{"formula": "Ga₃InTe₂Se₂", "sg": "Cm, #8", "xc": "PET-OMat-S+D3(BJ) (machine-learned potential)", "average volume per atom [Å3/atom]": 28.4}
{"formula": "Nb-V compound Nb₆V₇", "sg": "R-3m, #166", "xc": "r²SCAN", "D(E) averaged from about 0.4 eV below to about 0.4 eV above EF [states/eV per atom]": 1.019}
{"formula": "Ti4SnS10", "sg": "C2/m", "case": "on the lattice of Hf4SnS10", "xc": "rev-vdW-DF2", "hole effective mass (harmonic mean over directions) [m_e]": 0.901}
{"formula": "NbSn2Se3S3", "sg": "R3", "xc": "rev-vdW-DF2", "D(E) averaged from about 0.2 eV below to about 0.2 eV above EF [states/eV per atom]": 0.246}
{"formula": "Ti-Ru-Ir compound TiRuIr₂", "sg": "P4/mmm, #123", "xc": "PBEsol", "bulk modulus B [GPa]": 310}
{"formula": "ordered PbS₀.₂Te₀.₈", "sg": "R-3m, #166", "xc": "PBEsol", "conduction-band effective mass [m_e]": 0.12}
{"formula": "V-Ni compound V₂Ni", "sg": "I4/mcm, #140", "xc": "PBEsol", "D(E) averaged from about 0.2 eV below to about 0.2 eV above EF [states/eV per atom]": 1.150}
{"formula": "Ru-Co-Pt-Cu compound Ru₂CoPt₄Cu", "sg": "P4/mmm, #123", "xc": "PBEsol", "magnetization M [μB/atom]": 0.48}
{"formula": "zinc indium selenide", "sg": "P-42m, #111", "xc": "PBEsol", "formation energy from the elements [eV per atom]": -0.56}
{"formula": "lithium gallium telluride", "sg": "I4/mcm, #140", "xc": "PBEsol", "D(E) averaged from about 0.2 eV below to about 0.2 eV above EF [states/eV per atom]": 0.081}
{"formula": "titanium niobium carbide (Ti₅NbC₂)", "sg": "Pm, #6", "xc": "GFN1-xTB (tight binding)", "remark": "doubtful", "average volume per atom [Å3/atom]": 13.2}
{"formula": "calcium mercury oxide (Ca₃HgO)", "sg": "Pm-3m, #221", "xc": "r²SCAN-L", "average volume per atom [Å3/atom]": 22.4}
{"formula": "Hf-Fe-Pd compound HfFe₄Pd", "sg": "F-43m, #216", "xc": "r²SCAN", "formation energy from the elements [eV per atom]": -0.18}
{"formula": "KClF6", "sg": "R-3m", "xc": "PBEsol", "remark": "doubtful", "conduction-band effective mass [m_e]": 1.84}
{"formula": "Ga₃AlTe₃Se", "sg": "Cm, #8", "xc": "HSE06+D3", "average volume per atom [Å3/atom]": 29.5}
{"formula": "Al₂In₃PSb₄", "sg": "C2, #5", "xc": "evGW@r²SCAN", "calculated lowest direct bandgap [eV]": 1.297}
{"formula": "tantalum vanadium nitride (Ta₃V₃N₁₀)", "sg": "Amm2, #38", "case": "ε_biax = +1% in the (001) plane", "xc": "TM", "hole effective mass (harmonic mean over directions) [m_e]": 0.476}
{"formula": "yttrium zinc antimonide (YZnSb)", "sg": "P6₃/mmc, #194", "xc": "HSE06", "remark": "doubtful: it includes the strain energy of another functional's geometry", "formation energy from the elements [eV per atom]": -0.66}
{"formula": "Hf-Mn-Ga compound HfMn₂Ga₅", "sg": "I4/mmm, #139", "case": "spin-polarized, FM", "xc": "PBEsol", "magnetization M [μB/atom]": 0.56}
{"formula": "hafnium palladium nitride (Hf₂PdN)", "sg": "Cmcm, #63", "case": "ε = +3% along [100], all other strain components zero", "xc": "HSE12s", "calculated energy band gap [eV]": 0.00}
{"formula": "Co-Pd-Ni compound Co₂Pd₃Ni₃", "sg": "Pm, #6", "xc": "PET-OMat-S (machine-learned potential)", "average volume per atom [Å3/atom]": 12.6}
{"formula": "ruthenium tetroxide", "sg": "C2/c, #15", "case": "ε_biax = -2% in the (001) plane", "xc": "r²SCAN+D3(BJ)", "largest O–ligand distance in the first coordination shell [Å]": 1.688, "strain component in the direction normal to (001) [%]": 1.053}
{"formula": "UWN4", "sg": "P4/mmm", "case": "+1.5% biaxial strain in the (001) plane, other dimensions held", "xc": "PBEsol", "D(E) averaged from about 0.2 eV below to about 0.2 eV above EF [states/eV per atom]": 0.431, "E(ε) − E(0) [meV atom⁻¹]": 11.04, "mean biaxial stress (tension positive) [GPa]": 10.51}
{"formula": "dimolybdenum carbide", "sg": "Pnma, #62", "xc": "PET-OMat-S (machine-learned potential)", "average volume per atom [Å3/atom]": 12.5}
{"formula": "hafnium niobium boride (Hf₂NbB₆)", "sg": "P6/mmm, #191", "xc": "PBEsol", "D(E) averaged from about 0.2 eV below to about 0.2 eV above EF [states/eV per atom]": 0.203, "G_VRH [GPa]": 234.8, "Young's modulus E in the Hill approximation [GPa]": 549.4, "stiffness matrix element C11 [GPa]": 608.7, "stiffness matrix element C12 [GPa]": 88.10, "stiffness matrix element C13 [GPa]": 164.7}
{"formula": "lutetium tin telluride (Lu₂SnTe)", "sg": "I-42d, #122", "xc": "HSE06", "conduction-band effective mass [m_e]": 0.80}
{"formula": "Ni-Zn compound Ni₈Zn", "sg": "I4/mmm, #139", "xc": "r²SCAN", "formation energy from the elements [eV per atom]": -0.03}
{"formula": "sodium thallium zinc phosphide (NaTlZn₂P₂)", "sg": "P-3m1, #164", "xc": "r²SCAN", "lowest optical phonon frequency at Γ (imaginary shown as negative) [cm-1]": 38.27}
{"formula": "ordered Ga₀.₅Al₀.₅N", "sg": "P3m1, #156", "case": "P3m1-ordered, unlike-pair fraction 12%", "xc": "PET-OMAD-S (machine-learned potential)", "formation energy from the elements [eV per atom]": -1.05}
{"formula": "Ru₄Mn₂SiGe", "sg": "P4/mmm, #123", "case": "with the lattice vectors of Mn₂Co₄SiGe", "xc": "r²SCAN", "stiffness matrix element C13 [GPa]": 383.8, "stiffness matrix element C33 [GPa]": 694.1, "stiffness matrix element C44 [GPa]": 263.4, "largest atomic spin magnetic moment [Bohr magnetons]": 3.092, "Poisson's ratio (Voigt–Reuss–Hill average)": 0.309, "longitudinal wave speed cL in a polycrystal [km/s]": 8.225}
{"formula": "Hf-Ni compound Hf₇Ni₆", "sg": "R-3m, #166", "xc": "optPBE-vdW", "D(E) averaged from about 0.4 eV below to about 0.4 eV above EF [states/eV per atom]": 1.006}
{"formula": "AlInAuCuTe₄", "sg": "I-4, #82", "case": "ε_biax = +0.8% in the (110) plane", "xc": "HSE06", "average volume per atom [Å3/atom]": 30.5}